Hf2S3Se [Cm] | r2SCAN+D3(BJ) | calculated density: 5.006 g/cm³ | average distance from each atom to its closest neighbor: 2.430 angstrom | unit-cell parameter a: 10.19 angstrom | lattice constant b: 6.677 angstrom | unit-cell parameter c: 6.853 angstrom | angle β between the conventional lattice vectors a and c: 130.8 degrees
Kr (krypton) [No. 225] | HSE06+D3 | calculated density: 2.520 g/cm³; vs experiment: Kr (fcc, Fm-3m): density 3.07 g/cm³
KHf2Cl6 [No. 162] | r2SCAN meta-GGA | calculated density: 4.064 g/cm³ | average distance from each atom to its closest neighbor: 2.607 angstrom | unit-cell parameter a: 6.016 angstrom | unit-cell parameter c: 7.935 angstrom | mean bond length between the K site and its 6 nearest neighbours: 3.130 angstrom
Ca6Y2O [No. 225] | r2SCAN meta-GGA | calculated density: 2.383 g/cm³ | average distance from each atom to its closest neighbor: 2.774 angstrom | unit-cell parameter a: 10.66 angstrom | mean bond length between the Y site and its 12 nearest neighbours: 3.772 angstrom